DFT results

α-disodium disulfide (No. 189) by PBEsol => ΔHf -0.9 eV atom⁻¹ [experimental value: formation enthalpy -94.9 kcal/mol for Na2S2, or -1.03 eV/atom (298 K)]
W₄Re intermetallic (No. 166) by MACE-MPA-0 (machine-learned potential) => ΔHf 0.0 eV atom⁻¹
TiWMo₂Al₁₂ intermetallic (No. 2) by revTPSS (remark: doubtful: it includes the strain energy of another functional's geometry) => ΔHf -0.3 eV atom⁻¹
Hf2CoPt3Si4 (Cm) by PET-OMat-S (machine-learned potential) => ΔHf -0.8 eV atom⁻¹
Ge₂SiC (No. 156) by PET-MAD-S 1.6 (machine-learned potential) => ΔHf 0.4 eV atom⁻¹
Cd₃HgSTe₃ (No. 156) by LDA => ΔHf -0.3 eV atom⁻¹
Hf₃S₄Se₂ (No. 8), isolated sheet, 1 layer by LDA (remark: doubtful: it includes the strain energy of another functional's geometry) => ΔHf -1.5 eV atom⁻¹
In₂GaAl₂P₂As₃ (No. 6) by PET-OMAD-S (machine-learned potential) => ΔHf -0.3 eV atom⁻¹